Simulation summary

a free-standing (100) film of 8 cation layers cut from monoclinic (P21/c) Hf0.5Zr0.5O2, Hf and Zr in alternate planes, bare by one-shot HSE06 on r2SCAN+rVV10 orbitals and geometries (remark: not checked against measurements) => γ_surf (mean of both faces) 1.72 J m-2, energy above the bulk monoclinic (P21/c) polymorph 367.7 meV per cation
t-HfO₂ (101) slab in vacuum (P42/nmc, 5 cation layers), indexed with a = 3.6 Å, b = 3.6 Å, c = 5.2 Å, 4 × (O → NH) per 45 Å² on each surface by one-shot HSE06 on r2SCAN+rVV10 orbitals and geometries (remark: not checked against measurements; it may have no barrier to the lower form; only metastable) => γ_surf (mean of both faces, relative to the crystal and free NH3 and H2O at 0 K) 2.71 J m-2, ΔE vs. bulk m-phase (P21/c) and free NH₃ and H₂O at 0 K 913.1 meV per cation, ΔE_rxn of the bare slab with NH₃, evolving H₂O, per O exchanged for NH (negative if exothermic) 1.055 eV
vanadium trialuminide (103) surface (I4/mmm), outer planes as cut: Al/Al/Al/V at depths of 0.0/0.6/1.1/1.7 Å, axes: 3.8 × 3.8 × 8.3 Å by optB88-vdW//rev-vdW-DF2 (remark: not checked against measurements) => γ_surf (at mid-range chemical potentials) 1.61 J m-2
copper dialuminide (110) surface (I4/mcm), outer planes as cut: Cu2/Al/Al2/Al at depths of 0.0/0.8/2.1/3.5 Å, axes: 6.0 × 6.0 × 4.9 Å by optB88-vdW//rev-vdW-DF2 (remark: not checked against measurements) => γ_surf (at mid-range chemical potentials) 1.87 J m-2
nickel monosilicide (201) surface (Pnma), outer planes as cut: Ni/Si/Ni/Si at depths of 0.0/0.1/0.3/0.6 Å, axes: 5.2 × 3.4 × 5.6 Å by r2SCAN+rVV10//rev-vdW-DF2 (remark: not checked against measurements) => γ_surf 2.50 J m-2
tungsten disilicide, (4 3 3̄)-oriented surface, C11b structure, unreconstructed, vicinal to (110) by PBEsol (remark: not checked against measurements) => γ_surf 2.73 J m-2
PdAl (P213), (100) surface, outer planes as cut: AlPd/AlPd/Al/Pd at depths of 0.0/1.5/2.4/2.5 Å by r2SCAN+rVV10//rev-vdW-DF2 (remark: not checked against measurements) => γ_surf 2.35 J m-2
unsupported (001) nanosheet comprising 6 cationic layers of m-ZrO₂ (P21/c), clean slab by one-shot HSE06 on r2SCAN+rVV10 orbitals and geometries (remark: not checked against measurements) => γ_surf (mean of both faces) 1.48 J m-2, energy above the bulk monoclinic (P21/c) polymorph 412.2 meV per cation
free-standing fluorite (Fm-3m) CeO₂(111) slab with 5 cation layers, after adsorption of 1 NH₃ per 51 Å² on each of the two surfaces by one-shot HSE06 on r2SCAN+rVV10 orbitals and geometries (remark: not checked against measurements) => γ_surf (mean of both faces, relative to the crystal and free NH3 at 0 K) 0.64 J m-2, energy relative to the bulk cubic (fluorite, Fm-3m) phase and free NH3 at 0 K 203.9 meV per cation, E_ads per NH₃ on the clean slab (negative if exothermic) -0.518 eV
unsupported ultrathin film of rutile-phase TiO₂ (P42/mnm) consisting of 6 cation planes parallel to (101), (2×1) surface cell of 50 Å², 2 HF adsorbed per side by PBEsol on r2SCAN+rVV10 geometries (remark: not checked against measurements) => γ_surf (mean of both faces, relative to the crystal and free HF at 0 K) -0.03 J m-2, E_ads per HF on the clean slab (negative if exothermic) -1.812 eV
unsupported 8-cation-layer slab model of the (0001) surface of α-Al₂O₃ (corundum, R3̄c), planes indexed in a 4.8 Å × 4.8 Å × 13.0 Å cell, 3 O → 2 N exchanges at a coverage of 1 per 20 Å² cell on each face by r2SCAN+rVV10 (remark: not checked against measurements; it may have no barrier to the lower form; only metastable) => γ_surf (mean of both faces, relative to the crystal and free NH3 and H2O at 0 K) 8.53 J m-2, energy relative to the bulk α (corundum, R-3c) phase and free NH3 and H2O at 0 K 1300.0 meV per cation, substitution energy relative to the bare film per 3 O replaced with 2 N, with NH₃ as reactant and H₂O as product (negative if favourable) 7.778 eV, ΔE above the lowest-energy configuration found for the same film 11 meV per cation, size of the vacuum-level shift from one face to the other 1.21 eV, change in ionization potential relative to the bare film (from the bulk VBM, averaged over both surfaces) 1.43 eV
unsupported 8-cation-layer slab model of the (011̄2) surface of α-Ga₂O₃ (corundum, R3̄c), reference cell for hkl: 5.0 × 5.0 × 13.4 Å, adsorbate loading per face: 1 HF per 27 Å² by r2SCAN on r2SCAN+rVV10 geometries (remark: not checked against measurements) => γ_surf (mean of both faces, relative to the crystal and free HF at 0 K) 0.44 J m-2, energy relative to the bulk β (C2/m) phase and free HF at 0 K 119.4 meV per cation, energy of the crystal that it was cut from relative to the bulk β (C2/m) phase 28.6 meV per cation, E_ads per HF on the clean slab (negative if exothermic) -1.821 eV
rhodium silicide (111) surface (Pnma), outer planes as cut: Rh/Rh/Si/Rh at depths of 0.0/0.2/1.1/1.2 Å, axes: 5.6 × 3.1 × 6.4 Å by r2SCAN+rVV10//rev-vdW-DF2 (remark: not checked against measurements) => γ_surf (at mid-range chemical potentials) 2.40 J m-2
a free-standing (10-10) film of 6 cation layers cut from wurtzite (P63mc) GaN, in-plane lattice relaxed, with areas as cut, bare by r2SCAN on r2SCAN+rVV10 geometries (remark: not checked against measurements) => γ_surf (mean of both faces) 1.86 J m-2, energy above the bulk wurtzite phase (P63mc) 320.4 meV per cation, size of the vacuum-level shift from one face to the other 0.00 eV
palladium silicide (202̄1) surface (P6̄2m), outer planes as cut: Pd/Pd/Si/Pd at depths of 0.0/0.6/0.7/1.0 Å by optB88-vdW//rev-vdW-DF2 (remark: not checked against measurements) => γ_surf (at mid-range chemical potentials) 1.56 J m-2
scandium monosilicide (001) surface (Cmcm), axes: 4.0 × 9.9 × 3.7 Å by rev-vdW-DF2 (remark: not checked against measurements) => γ_surf 1.59 J m-2